DFT results

Zn2Ge2AsP3 (C2), electrons / HSE06 with spin–orbit coupling / 900 K Seebeck coefficient when doped to 1e+18 carriers per cubic centimeter -703 uV/K / 900 K Seebeck coefficient when doped to 1e+19 carriers per cubic centimeter -505 uV/K / 900 K Seebeck coefficient when doped to 1e+20 carriers per cubic centimeter -312 uV/K / 900 K Seebeck coefficient when doped to 1e+21 carriers per cubic centimeter -143 uV/K
BiBa5SbO2 (P4/mmm, #123), hole transport / HSE06 with spin–orbit coupling / 900 K Seebeck coefficient when doped to 1e+18 carriers per cubic centimeter 149 uV/K / 900 K Seebeck coefficient when doped to 1e+19 carriers per cubic centimeter 335 uV/K / 900 K Seebeck coefficient when doped to 1e+20 carriers per cubic centimeter 182 uV/K / 900 K Seebeck coefficient when doped to 1e+21 carriers per cubic centimeter 71 uV/K
HfCu2Ba2Se5 (C2/m, #12), hole transport / r2SCAN with spin–orbit coupling (remark: The undoped crystal's own electrons and holes change the coefficient by 10 μV/K or more up to 10¹⁸ per cm³ at 300 K, up to 10¹⁹ at 600 K and up to 10²⁰ at 900 K, and the second set's often at heavier doping and lower temperature too. Those values, of which some even have their sign reversed, hang on the gap, and on giving electrons and holes the same relaxation time. r2SCAN usually makes a gap too narrow. HSE06 gives these bands a gap of 0.67 eV) / 900 K Seebeck coefficient when doped to 1e+18 carriers per cubic centimeter -66 uV/K / 900 K Seebeck coefficient when doped to 1e+19 carriers per cubic centimeter -28 uV/K / 900 K Seebeck coefficient when doped to 1e+20 carriers per cubic centimeter 188 uV/K / 900 K Seebeck coefficient when doped to 1e+21 carriers per cubic centimeter 126 uV/K
cesium strontium fluoride (CsSrF3) (Pm-3m, #221), hole transport / r2SCAN with spin–orbit coupling / 900 K Seebeck coefficient when doped to 1e+18 carriers per cubic centimeter 925 uV/K / 900 K Seebeck coefficient when doped to 1e+19 carriers per cubic centimeter 727 uV/K / 900 K Seebeck coefficient when doped to 1e+20 carriers per cubic centimeter 529 uV/K / 900 K Seebeck coefficient when doped to 1e+21 carriers per cubic centimeter 330 uV/K
CsCa(N3)3·H2O (P-1, #2), electron carriers / HSE06 with spin–orbit coupling / 900 K Seebeck coefficient when doped to 1e+18 carriers per cubic centimeter -724 uV/K / 900 K Seebeck coefficient when doped to 1e+19 carriers per cubic centimeter -526 uV/K / 900 K Seebeck coefficient when doped to 1e+20 carriers per cubic centimeter -327 uV/K / 900 K Seebeck coefficient when doped to 1e+21 carriers per cubic centimeter -130 uV/K
calcium pyrotantalate (Ca2Ta2O7) (C2/m, #12), hole transport / HSE06 with spin–orbit coupling / 900 K Seebeck coefficient when doped to 1e+18 carriers per cubic centimeter 860 uV/K / 900 K Seebeck coefficient when doped to 1e+19 carriers per cubic centimeter 662 uV/K / 900 K Seebeck coefficient when doped to 1e+20 carriers per cubic centimeter 464 uV/K / 900 K Seebeck coefficient when doped to 1e+21 carriers per cubic centimeter 271 uV/K
cubic perovskite neodymium aluminate (Pm-3m, #221), hole transport / r2SCAN with spin–orbit coupling / 900 K Seebeck coefficient when doped to 1e+18 carriers per cubic centimeter 805 uV/K / 900 K Seebeck coefficient when doped to 1e+19 carriers per cubic centimeter 607 uV/K / 900 K Seebeck coefficient when doped to 1e+20 carriers per cubic centimeter 410 uV/K / 900 K Seebeck coefficient when doped to 1e+21 carriers per cubic centimeter 222 uV/K
C6H12Li2O12S2 (P-1, #2), hole transport / r2SCAN with spin–orbit coupling (remark: The holes are so heavy that they may hop rather than move in bands, which the calculation assumes) / 900 K Seebeck coefficient when doped to 1e+18 carriers per cubic centimeter 759 uV/K / 900 K Seebeck coefficient when doped to 1e+19 carriers per cubic centimeter 561 uV/K / 900 K Seebeck coefficient when doped to 1e+20 carriers per cubic centimeter 361 uV/K / 900 K Seebeck coefficient when doped to 1e+21 carriers per cubic centimeter 150 uV/K
AlSnSe (R-3m), holes / HSE06 with spin–orbit coupling / 900 K Seebeck coefficient when doped to 1e+18 carriers per cubic centimeter -30 uV/K / 900 K Seebeck coefficient when doped to 1e+19 carriers per cubic centimeter -30 uV/K / 900 K Seebeck coefficient when doped to 1e+20 carriers per cubic centimeter -21 uV/K / 900 K Seebeck coefficient when doped to 1e+21 carriers per cubic centimeter 26 uV/K
PtBa2O3 (Immm, #71), hole transport / HSE06 with spin–orbit coupling / 900 K Seebeck coefficient when doped to 1e+18 carriers per cubic centimeter 758 uV/K / 900 K Seebeck coefficient when doped to 1e+19 carriers per cubic centimeter 560 uV/K / 900 K Seebeck coefficient when doped to 1e+20 carriers per cubic centimeter 362 uV/K / 900 K Seebeck coefficient when doped to 1e+21 carriers per cubic centimeter 171 uV/K
Pt2Y2O7 (Fd-3m, #227), electron carriers / HSE06 with spin–orbit coupling / 900 K Seebeck coefficient when doped to 1e+18 carriers per cubic centimeter -696 uV/K / 900 K Seebeck coefficient when doped to 1e+19 carriers per cubic centimeter -498 uV/K / 900 K Seebeck coefficient when doped to 1e+20 carriers per cubic centimeter -302 uV/K / 900 K Seebeck coefficient when doped to 1e+21 carriers per cubic centimeter -125 uV/K
GaIn2BiS6 (P21/m, #11), electron carriers / r2SCAN with spin–orbit coupling / 900 K Seebeck coefficient when doped to 1e+18 carriers per cubic centimeter -661 uV/K / 900 K Seebeck coefficient when doped to 1e+19 carriers per cubic centimeter -463 uV/K / 900 K Seebeck coefficient when doped to 1e+20 carriers per cubic centimeter -269 uV/K / 900 K Seebeck coefficient when doped to 1e+21 carriers per cubic centimeter -104 uV/K